First-principles data

## monoclinic BaAgAuSnSe4 (C2, #5)
r2SCAN+rVV10 results
C11: 67.8 GPa
C12: 24.0 GPa
C13: 28.2 GPa
C22: 43.3 GPa
C23: 23.4 GPa
C33: 59.9 GPa

## tetragonal YPd2Si2 (I4/mmm, #139)
r²SCAN results
C11: 215 GPa
C12: 73.8 GPa
C13: 121 GPa
C33: 231 GPa
C44: 71.6 GPa
C66: 46.8 GPa

## tetragonal LaMg2GaSi (I4mm, #107)
r²SCAN results
C11: 115 GPa
C12: 39.1 GPa
C13: 40.1 GPa
C33: 107 GPa
C44: 49.3 GPa
C66: 51.2 GPa

## monoclinic Cu2CoB2O6 (P21/c, #14)
r2SCAN+U results
C44: 88.0 GPa
C55: 50.8 GPa
C66: 31.7 GPa
C15: 22.5 GPa
C25: 25.0 GPa
C35: 66.1 GPa

## tetragonal ZrInAl2 (I-4m2, #119)
r²SCAN results
C11: 179 GPa
C12: 87.5 GPa
C13: 45.9 GPa
C33: 193 GPa
C44: 83.0 GPa
C66: 113 GPa

## monoclinic La6P2Se3S (C2/m, #12)
r2SCAN+rVV10 results
C44: 79.0 GPa
C55: 35.1 GPa
C66: 29.9 GPa
C15: 23.1 GPa
C25: -12.5 GPa
C35: -10.0 GPa

## MnFeAl2 (Cmmm)
r²SCAN results
C11: 283 GPa
C12: 85.9 GPa
C13: 9.0 GPa
C22: 165 GPa
C23: 83.3 GPa
C33: 276 GPa

## monoclinic Pd2Cu3 (C2/m, #12)
r²SCAN results
C11: 237 GPa
C12: 158 GPa
C13: 118 GPa
C22: 207 GPa
C23: 149 GPa
C33: 246 GPa

## SrCrF6 (R-3)
r2SCAN+U results
C15: -11.8 GPa

## tetragonal BaTa5O8 (P4/m, #83)
r²SCAN results
C11: 299 GPa
C12: 162 GPa
C13: 80.9 GPa
C33: 575 GPa
C44: 93.3 GPa
C66: 67.7 GPa

## tetragonal Ti3NbCo2 (P4/mmm, #123)
r²SCAN results
C11: 261 GPa
C12: 92.0 GPa
C13: 117 GPa
C33: 203 GPa
C44: 80.9 GPa
C66: 47.3 GPa

## orthorhombic NdMnSi2 (Cmcm, #63)
r²SCAN results
C11: 151 GPa
C12: 45.2 GPa
C13: 40.1 GPa
C22: 186 GPa
C23: 60.2 GPa
C33: 144 GPa

## HfSn2F8 (C2/m)
r2SCAN+rVV10 results
remark: elastically unstable
C44: -0.5 GPa
C55: 14.7 GPa
C66: -5.9 GPa
C15: -3.3 GPa
C25: 6.4 GPa
C35: 2.6 GPa

## orthorhombic La3InS6 (Cmc21, #36)
r2SCAN+rVV10 results
C11: 107 GPa
C12: 38.6 GPa
C13: 43.5 GPa
C22: 93.2 GPa
C23: 38.9 GPa
C33: 116 GPa

## Eu5SiO4Cl6 (C2/c)
r²SCAN results
C44: 25.8 GPa
C55: 22.1 GPa
C66: 17.6 GPa
C15: 0.1 GPa
C25: -6.3 GPa
C35: 0.1 GPa

## triclinic C14H14BrFO (P1, #1)
r2SCAN+rVV10 results
C45: -0.5 GPa
C46: -0.5 GPa
C56: -0.4 GPa

## tetragonal Zr6TiNb (I4/mmm, #139)
r²SCAN results
C11: 116 GPa
C12: 78.3 GPa
C13: 76.9 GPa
C33: 100 GPa
C44: 34.3 GPa
C66: 13.8 GPa

## hexagonal BaYSi4N7 (P63mc, #186)
r²SCAN results
C11: 334 GPa
C12: 109 GPa
C13: 97.8 GPa
C33: 364 GPa
C44: 114 GPa

## tetragonal HfTa4Nb5 (P4/mmm, #123)
r²SCAN results
C11: 251 GPa
C12: 130 GPa
C13: 139 GPa
C33: 234 GPa
C44: 39.4 GPa
C66: 41.5 GPa

## monoclinic (NH4)2SrFe(CN)6 (P21/c, #14)
r2SCAN+rVV10 results
C11: 44.2 GPa
C12: 31.2 GPa
C13: 25.3 GPa
C22: 46.3 GPa
C23: 24.9 GPa
C33: 64.6 GPa

## RuP (Pnma)
r²SCAN results
C11: 414 GPa
C12: 101 GPa
C13: 123 GPa
C22: 304 GPa
C23: 165 GPa
C33: 380 GPa

## monoclinic Ca2HfNbAs4 (P2/m, #10)
r²SCAN results
C46: 24.9 GPa

## tetragonal TaNiPdPt (I-4m2, #119)
r²SCAN results
C11: 341 GPa
C12: 220 GPa
C13: 199 GPa
C33: 382 GPa
C44: 132 GPa
C66: 165 GPa

## tetragonal Mg4Pd5Sn (P4/mmm, #123)
r²SCAN results
C11: 115 GPa
C12: 109 GPa
C13: 91.5 GPa
C33: 151 GPa
C44: 48.9 GPa
C66: 58.1 GPa

## triclinic V4Mo2O13 (P1, #1)
r2SCAN+U results
C44: 45.1 GPa
C55: 43.9 GPa
C66: 65.3 GPa
C14: -2.5 GPa
C15: -7.7 GPa
C16: 14.3 GPa

## Mg4FeO5 (P-1)
r2SCAN+U results
C11: 301 GPa
C12: 85.1 GPa
C13: 78.5 GPa
C22: 339 GPa
C23: 77.3 GPa
C33: 353 GPa

## BaCu2F8 (I-4)
r²SCAN results
C11: 41.4 GPa
C12: 27.9 GPa
C13: 23.2 GPa
C33: 33.2 GPa
C44: 10.5 GPa
C66: 12.8 GPa

## orthorhombic CaAg2GeS4 (I222, #23)
r²SCAN results
C44: 9.6 GPa
C55: 9.9 GPa
C66: 11.9 GPa

## orthorhombic LiSCN (Pnma, #62)
r²SCAN results
C44: 5.8 GPa
C55: 27.8 GPa
C66: 13.1 GPa

## triclinic C28H18N6O10Zn2 (P-1, #2)
r2SCAN+rVV10 results
C44: 13.3 GPa
C55: 4.3 GPa
C66: 12.2 GPa
C14: 2.5 GPa
C15: -2.3 GPa
C16: -3.0 GPa

## orthorhombic YPtZn (Cmcm, #63)
r²SCAN results
C11: 181 GPa
C12: 93.3 GPa
C13: 90.4 GPa
C22: 166 GPa
C23: 76.9 GPa
C33: 164 GPa

## tetragonal Ag3BiO3 (I41, #80)
r²SCAN results
C16: -3.5 GPa